Computed values

A surface O atom (bonded to H, and to Si of the adsorbate; accepting an H bond from O, donating an H bond to O; 0.9 Å above the adsorbate-free surface's top heavy atom) beside reacted SiF2 (turned into F2HOSi (with OH from the slab, on Si)) on OH-terminated α-cristobalite SiO<sub>2</sub>(101) bearing 4.9 single Si–OH groups per square nanometer (adsorbate coverage of 0.61 per nm²) was studied in r²SCAN ΔSCF on r²SCAN+rVV10 geometries (remark: its lab check passed, but had no case like this; other products may be lower), where its core-level O 1s binding energy (from the vacuum level of the adsorbate-free surface, calibrated to one measured line) equals 538.48 eV, its core-level O 1s binding-energy shift (relative to the substrate's own line) equals 0.51 eV, its initial-state part of the O 1s shift (relative to the substrate's own line) equals 0.21 eV and its final-state (screening) part of the O 1s shift (relative to the substrate's own line) equals 0.30 eV.
A surface O atom (bonded to 4 Hf; 3.0 Å below the surface's top heavy atom; one of 6 alike) of hydroxylated m-HfO<sub>2</sub>(-111) with 2.3 terminal OH, 2.3 bridging OH and 2.3 H<sub>2</sub>O per nm² was studied in PBEsol ΔSCF on r²SCAN+rVV10 geometries (remark: its lab check passed, but had no case like this), where its core-level O 1s binding energy (from the vacuum level, calibrated to one measured line) equals 535.23 eV and its core-level O 1s binding-energy shift (relative to the substrate's own line) equals 0.35 eV.
Within HSE06 ΔSCF on r²SCAN+rVV10 geometries, a surface O atom (bonded to H and Al, and to Ti of the adsorbate; 0.7 Å below the adsorbate-free surface's top heavy atom) beside intact adsorbed TiBr4 on a-Al<sub>2</sub>O<sub>3</sub> functionalized with OH at 7.2 groups/nm² (adsorbate coverage of 0.90 per nm²) (remark: its lab check passed, but had no case like this; one small patch, and a learned potential made the glass; the surface is metastable, as it has a lower form; partly dissociated, with a bond stretched by over 18%; a bond of the surface opens) is found to have a core-level O 1s binding energy (from the vacuum level of the adsorbate-free surface, calibrated to one measured line) of 536.85 eV and a core-level O 1s binding-energy shift (relative to the substrate's own line) of 0.86 eV.